a (010)-oriented CsTlTeSe2 surface (C2/m) (thickness t = 8.1 Å) was studied in r2SCAN+rVV10, where its surface energy γ equals 0.33 J/m2.
Within PBEsol, ScGaAl8N10 (Cm) (remark: doubtful: it relaxed to a cell whose proportions differ from the given one's by over 8%) is found to have an electron effective mass m* of 0.46 m_e.
a (11-20)-oriented RbKAg2Te2 surface (P-3m1) (thickness t = 7.1 Å) was studied in r2SCAN, where its electron affinity χ equals 2.73 eV.
Mg7Sn (I4/mmm) was studied in r2SCAN, where its density of electronic states g(E) within roughly 0.2 eV on either side of the Fermi level equals 0.348 states/eV per atom.
Within PBEsol, Cd2Zn4S3Se3 (Cm) is found to have a harmonic average of the effective mass of holes over crystal directions of 0.260 m_e and a median photon energy of the optical transitions of 5.464 eV.
Within r2SCAN, a neutral Sr self-interstitial in Ba3Sr2Ca (Cmmm) (calculated in a cell of 24 atoms) is found to have a density of electronic states g(E) within roughly 0.4 eV on either side of the Fermi level of 1.438 states/eV per atom.
a (001)-oriented Ti3In surface (Pmmn) (thickness t = 10.5 Å) was studied in MS-PBEl (remark: doubtful: it includes the strain energy of another functional's geometry), where its surface energy γ equals 1.64 J/m2.
Within LDA, a (100)-oriented CoAgAl2 surface (I-4m2) (thickness t = 5.5 Å) is found to have a density of electronic states g(E) within roughly 0.2 eV on either side of the Fermi level of 0.692 states/eV per atom.
Within r2SCAN+SOC, Ta2W3Mo4 (P-3m1) (remark: doubtful: it includes the strain energy of another functional's geometry) is found to have an enthalpy of formation of -0.13 eV atom⁻¹.
Within LDA, a Cd atom occupying a Ga lattice site in Ag6ZnGa (P4/mmm) (substituted fraction x = 1/4) (remark: doubtful: it includes the strain energy of another functional's geometry) is found to have a substitutional energy of -0.12 eV.
When BaF2 (Fm-3m) is measured, the band gap is 10.5 eV. Within HISS, fluorite-type BaF2 is found to have a computed largest spacing between adjacent energy levels near the Fermi level of 9.791 eV and a computed gap between the highest occupied and lowest unoccupied levels of 9.791 eV.
Within r2SCAN+rVV10, a (100)-oriented CaNi2O5 surface (Pmmn) (thickness t = 3.6 Å) is found to have an electron affinity χ of 4.75 eV.
Within HSE06, W4Mn (I4/m) is found to have a computed bandgap energy of 0.00 eV.
The (10-10) surface of MnCoGe (P-62m) (15.8 Å film) was studied in HSE06, where its density of electronic states g(E) within roughly 0.2 eV on either side of the Fermi level equals 0.165 states/eV per atom, its spin polarization near EF equals 54.53 % and its largest on-site spin moment equals 4.017 μ_B.
Within PBEsol, a (001)-oriented K2OsBr6 surface (C2/m) (thickness t = 5.9 Å) is found to have a density of electronic states g(E) within roughly 0.2 eV on either side of the Fermi level of 0.586 states/eV per atom, a spin polarization near EF of -99.77 % and a largest on-site spin moment of 1.272 μ_B.
WMoS3Se (P2/m) was studied in HSE06+D3, where its mean interlayer d-spacing equals 6.357 Å.
Within AM05, a (110) film of Fe4CoAl (about 8 Å thick, with Ga for the outermost Al) is found to have a net magnetic moment μ of 1.83 μB/atom.
Within BEEF-vdW, an In atom occupying an Au lattice site in Sr3Pt7Au2 (C2/m) (substituted fraction x = 1/6) is found to have a density of electronic states g(E) within roughly 0.4 eV on either side of the Fermi level of 0.513 states/eV per atom.
Within MS-B86bl, AsOF (P21) is found to have a computed largest spacing between adjacent energy levels near the Fermi level of 3.952 eV and a computed gap between the highest occupied and lowest unoccupied levels of 3.952 eV.
Within SOGGA, an In atom occupying a Tl lattice site in Y3Tl (R-3m) (+0.75% biaxial strain in the (111) plane, 1/9 doping) is found to have a density of electronic states g(E) within roughly 0.4 eV on either side of the Fermi level of 1.216 states/eV per atom.
Within PBEsol, a neutral Mg vacancy in MgHfO3 (R-3) (70-atom supercell, elemental reference states) is found to have an energy of formation of 9.28 eV.
GaTaO4 (I41md) was studied in MACE-MPA-0 (machine-learned potential), where its lowest optical phonon frequency at Γ (imaginary shown as negative) equals 96.02 cm-1.
Within r2SCAN, a Zn atom occupying an Al lattice site in Pt2Al (Pnma) (substituted fraction x = 1/8) is found to have a density of electronic states g(E) within roughly 0.4 eV on either side of the Fermi level of 0.350 states/eV per atom.
Within PBEsol, a neutral Si vacancy (next to 4 Si, 2 Ta, 1 Ti and 1 V) in TiTa2VSi8 (C2) (36-atom cell, from the pure elements) is found to have an energy of formation of 0.38 eV.
Co substituting for Zn (6-fold site) in Zn2TiO4 (P4322) (1 in 8) was studied in PBEsol, where its total magnetic moment per cell equals 3 μ_B and its largest on-site spin moment equals 2.507 μ_B.
Within BEEF-vdW, a Cl atom occupying an O lattice site in Zr5Pb3O (P63/mcm) (substituted fraction x = 1/4) is found to have a density of electronic states g(E) within roughly 0.4 eV on either side of the Fermi level of 0.552 states/eV per atom.
Within PBEsol, a (10-10) film of Rb2AgRhCl6 (about 12 Å thick (on the ordered crystal's own axes)) is found to have a valence band maximum below the vacuum level of 4.84 eV.
Within MACE-MPA-0 (machine-learned potential), a Ti atom occupying a Ge lattice site in ilmenite-type MgGeO3 (R-3) (substituted fraction x = 1/8) is found to have a substitutional energy of -3.89 eV.
Zr2AlC (R-3m) was studied in r2SCAN, where its density of electronic states g(E) within roughly 0.4 eV on either side of the Fermi level equals 0.350 states/eV per atom.
The (100) surface of NbW8 (I4/mmm) (19.0 Å film) was studied in HSE12, where its computed bandgap energy equals 0.00 eV.
A neutral Co vacancy (next to 8 Co, 1 Mo and 3 Ta) in Ta2MoCo9 (P-3m1) (36-atom supercell, elemental reference states) was studied in r2SCAN+rVV10, where its energy of formation equals 2.00 eV.
Within MACE-MPA-0 (machine-learned potential), a Bi atom occupying a Te lattice site in Ga2S2Te (I41md) (substituted fraction x = 1/8) is found to have a substitutional energy of 0.99 eV.